Computed values

formula	space group	system	theory	remark	ionization energy [eV]	experiment
alpha-cristobalite GaPO4 (110)	-	film thickness 5.0 Å	HSE06@PBE	-	9.7	-
SnSi5	P3m1	(11-20) surface, 4.0 Å film, hydrogen-capped	HSE06@PBE	-	5.5	-
Ge2SiH	-	sheet, with F for the outermost H	HSE06	-	7.4	-
LiZnP	-	(110) film, about 8 Å thick, with Cu for the outermost Li	r2SCAN	-	4.7	-
orthorhombic Al3As2Sb (100)	Imm2	film thickness 6.2 Å	HSE06@PBE	-	5.6	-
ZrSeS	-	two-dimensional (2D) nanosheet	r2SCAN	doubtful	6.0	-
rhombohedral CsBiF6 (11-20)	R-3	film thickness 4.0 Å	HSE06@PBE	-	11.3	-
InGaSb2	P3m1	(11-20) surface, 4.5 Å film	PBE	-	5.0	-
zinc-blende AlAs	F-43m	(110) surface, 10.1 Å film	PBEsol	-	5.4	AlAs (F-43m): ionisation energy = 6 eV
tetragonal Hg2MgSeTe2 (100)	I-4m2	film thickness 6.9 Å	PBE	-	5.2	-
monoclinic In5GaSe6	Cm	two-dimensional (2D) nanosheet, number of layers: 2	LDA	doubtful	5.5	-
trigonal SnSi2Ge3 (11-20)	P3m1	8.2 Å layer with hydrogen surface passivation	LDA	-	4.4	-